We ran r2SCAN on an In atom (with a share of the trapped electrons; neighbours O at 2.16, 2.18, 2.19 and 2.38 Å; nearest metal In at 2.86 Å; 2.07 Å from the defect) at an O vacancy holding one H (charge -1; as H on metal; the missing O was bonded to 1 In, 1 Ga and 2 Zn; nearest metals In at 1.7 Å, In at 2.1 Å, Zn at 2.2 Å, Ga at 2.7 Å and Zn at 3.2 Å) in amorphous In-Ga-Zn oxide (In:Ga:Zn = 1:1:2) (remark: a learned potential made the glass; metals trap two of the electrons, and in HSE06 such forms are almost never as stable as charge +1; includes a lasting rearrangement of the glass) and found that its gain of s electrons in the atom's sphere (relative to the same atom without the defect) is 0.10.
We ran r2SCAN on a Zn atom (with a share of the trapped electrons; neighbours O at 2.01, 2.01 and 2.01 Å; nearest metal In at 2.57 Å; 4.3 Å from the defect) at interstitial H (charge -1; as a hydroxyl; nearest metals Ga at 2.4 Å, In at 2.4 Å, Zn at 2.4 Å, In at 2.7 Å and Ga at 3.4 Å) in amorphous InGaZnO4 (cooled at 3 K/ps) (remark: a learned potential made the glass; metals trap two of the electrons, and in HSE06 such forms are almost never as stable as charge +1; includes a lasting rearrangement of the glass) and found that its gain of s electrons in the atom's sphere (relative to the same atom without the defect) is 0.06.
We ran r2SCAN on a Ga atom (with a share of the trapped electrons; neighbours O at 1.88, 1.89 and 1.95 Å; nearest metal Ga at 2.77 Å; 1.53 Å from the defect) at an O vacancy (charge 0; the missing O was bonded to 2 In and 2 Ga; nearest metals Ga at 1.5 Å, Ga at 1.9 Å, In at 2.4 Å, In at 2.5 Å and Zn at 3.5 Å) in amorphous In-Ga-Zn oxide (In:Ga:Zn = 4:2:3) (remark: a learned potential made the glass; it may ionize in a larger cell) and found that its gain of s electrons in the atom's sphere (relative to the same atom without the defect) is 0.09.
When an In atom (with a share of the trapped electrons; neighbours O at 2.18, 2.18, 2.25, 2.38 and 2.52 Å; nearest metal Zn at 3.23 Å; 5.09 Å from the defect) at interstitial H (charge -1; as a hydroxyl; nearest metals Ga at 2.5 Å, In at 2.8 Å, Zn at 2.8 Å, Zn at 3.2 Å and Ga at 3.3 Å) in amorphous 3:1:2 indium-gallium-zinc oxide is calculated with r2SCAN (remark: a learned potential made the glass; it may ionize in a larger cell; metals trap two of the electrons, and in HSE06 such forms are almost never as stable as charge +1), the gain of s electrons in the atom's sphere (relative to the same atom without the defect) is 0.14.
We ran r2SCAN on an In atom (with a share of the trapped electrons; neighbours O at 2.18, 2.20, 2.26 and 2.36 Å; nearest metal Zn at 2.68 Å; 3.21 Å from the defect) at interstitial H (charge -1; as a hydroxyl; nearest metals Zn at 2.5 Å, Zn at 2.5 Å, Zn at 2.7 Å, In at 2.9 Å and Zn at 3.1 Å) in a-In-Zn-O (cation ratio In:Zn = 1:2) (remark: a learned potential made the glass; it may ionize in a larger cell; metals trap two of the electrons, and in HSE06 such forms are almost never as stable as charge +1; includes a lasting rearrangement of the glass) and found that its gain of s electrons in the atom's sphere (relative to the same atom without the defect) is 0.17.
When an In atom (with a share of the trapped electrons; neighbours O at 2.13, 2.14, 2.18 and 2.49 Å; nearest metal In at 2.82 Å; 5.17 Å from the defect) at interstitial H (charge -1; as a hydroxyl; nearest metals In at 2.4 Å, Zn at 2.5 Å, In at 2.5 Å, In at 2.8 Å and In at 2.9 Å) in amorphous 4:1:1 indium-gallium-zinc oxide is calculated with r2SCAN (remark: a learned potential made the glass; metals trap two of the electrons, and in HSE06 such forms are almost never as stable as charge +1; includes a lasting rearrangement of the glass), the gain of s electrons in the atom's sphere (relative to the same atom without the defect) is 0.12.
We ran r2SCAN on an In atom (with a share of the trapped electrons; neighbours O at 2.13, 2.21, 2.25, 2.37 and 2.45 Å; nearest metal Ga at 2.59 Å; 3.74 Å from the defect) at interstitial H (charge -1; as a hydroxyl; nearest metals Zn at 2.3 Å, Zn at 2.4 Å, Ga at 2.7 Å, Zn at 2.7 Å and Ga at 2.7 Å) in amorphous 2:2:1 indium-gallium-zinc oxide (remark: a learned potential made the glass; the structure isn't a minimum in HSE06; metals trap two of the electrons, and in HSE06 such forms are almost never as stable as charge +1) and found that its gain of s electrons in the atom's sphere (relative to the same atom without the defect) is 0.10.
When an In atom (with a share of the trapped electrons; neighbours O at 2.05, 2.25 and 2.35 Å; H at 2.23 Å; nearest metal In at 2.91 Å; 1.71 Å from the defect) at an O vacancy holding one H (charge -1; as H on metal; the missing O was bonded to 3 In and 1 Ga; nearest metals In at 1.7 Å, Ga at 2.2 Å, In at 2.2 Å, Ga at 2.5 Å and Ga at 3.5 Å) in a-In-Ga-O (cation ratio In:Ga = 2:1) is calculated with r2SCAN (remark: a learned potential made the glass; metals trap two of the electrons, and in HSE06 such forms are almost never as stable as charge +1), the gain of s electrons in the atom's sphere (relative to the same atom without the defect) is 0.19.